Computed values

reaction Ru(dmpd)2* → Ru(dmpd)* + dmpd* on Ru(0001) precovered with 3.8 NH per nm², 1.59 nm² cell, dmpd: 2,4-dimethylpentadienyl by harmonic transition-state theory on r2SCAN+rVV10//rev-vdW-DF2 (remark: the same calculation in rev-vdW-DF2 missed its lab check on clean surfaces' barriers; the path may rise further; any barrier to entering the layer is left out; only an estimate, as no saddle converged; may be too fast, as any rise to the separated fragments isn't counted) -> log10 of the unblocked reaction probability per gas-surface encounter at 300 °C (no blocking by the layer) 0.0
reaction Ir(MeCp)(cod)* → Ir(cod)* + (MeCp)* on Ir(211) precovered with 7.7 NH per nm², 1.82 nm² cell, cod: 1,5-cyclooctadiene by harmonic transition-state theory on r2SCAN+rVV10//rev-vdW-DF2 (remark: the same calculation in rev-vdW-DF2 missed its lab check on clean surfaces' barriers; any barrier to entering the layer is left out; may be too fast, as any rise to the separated fragments isn't counted) -> log10 of the unblocked reaction probability per gas-surface encounter at 300 °C (no blocking by the layer) -0.1
the reaction (CH3)3CNH2* → CH3C(CH2)(CH3)NH2* + H* on Mo(110) precovered with 10.7 O per nm², 1.12 nm² cell by harmonic transition-state theory on optB88-vdW//rev-vdW-DF2 (remark: the same calculation in rev-vdW-DF2 missed its lab check on clean surfaces' barriers; the layer has a lower arrangement that the search missed; the layer rearranges into a higher form than its reference, and a lower one may exist; any barrier to entering the layer is left out; may be too fast, as any rise to the separated fragments isn't counted) -> log10 of the unblocked reaction probability per gas-surface encounter at 300 °C (no blocking by the layer) -1.0
reaction N2H4* → 2 NH2* on Rh(111) precovered with 2.5 Me-amd per nm², 1.57 nm² cell, Me-amd: N,N'-dimethylacetamidinate by harmonic transition-state theory on RPBE//rev-vdW-DF2 (remark: any barrier to entering the layer is left out) -> log10 of the unblocked reaction probability per gas-surface encounter at 300 °C (no blocking by the layer) -9.9
reaction Si3H8* → SiH3SiH2* + SiH3* on Si-terminated tetragonal MoSi2(112) precovered with 3.6 (Cp) per nm², in-plane cell area 1.65 nm² by harmonic transition-state theory on RPBE//rev-vdW-DF2 (remark: the barrier may be too high, as the path starts above the reactants' lowest state; the layer rearranges into a higher form than its reference, and a lower one may exist; the search may have missed a lower arrangement of the layer) -> log10 of the unblocked reaction probability per gas-surface encounter at 300 °C (no blocking by the layer) -31.5
surface reaction SiH4(ad) → SiH3(ad) + H(ad) on the Si termination of C54-TiSi2(111) in the presence of 15.4 preadsorbed F atoms per nm², in-plane cell area 1.36 nm² by harmonic transition-state theory on RPBE//rev-vdW-DF2 (remark: the layer has a lower arrangement that the search missed; the surface itself rearranges; counts from the reactant's rearranged layer; may include a further rebuilding of the surface; the barrier may be too low, as DFT didn't follow the whole path) -> log10 of the unblocked reaction probability per gas-surface encounter at 300 °C (no blocking by the layer) -21.0
reaction NiCp(NO)* → Ni(NO)* + (Cp)* on Si-terminated NiSi2(111) precovered with 7.8 Cl per nm², in-plane cell area 1.15 nm² by harmonic transition-state theory on optB88-vdW//rev-vdW-DF2 (remark: the same calculation in rev-vdW-DF2 missed its lab check on clean surfaces' barriers; the surface itself rearranges; the layer rearranges into a higher form than its reference, and a lower one may exist; any barrier to entering the layer is left out; only an estimate, as no saddle converged; may be too fast, as any rise to the separated fragments isn't counted) -> log10 of the unblocked reaction probability per gas-surface encounter at 300 °C (no blocking by the layer) -9.9